Calculated properties

compound	symmetry	functional	remark	ω$_{max}$(Γ) [1/cm]
CsLuS2	R-3m	PBEsol	without LO-TO splitting	279